Simulation summary

According to HSE, an Al atom (bonded to 4 O at 1.81 to 2.04 Å; 1.5 Å from the defect's centre; 1.0 Å into the amorphous Al2O3 from the interface) at an O vacancy (charge 0; 1.0 Å into the amorphous Al2O3 from the interface) in a stack of amorphous HfO2 on amorphous Al2O3 (remark: one small model of the interface) has a ground-state intrinsic atomic orbital charge q_IAO of Al of 0.90 e.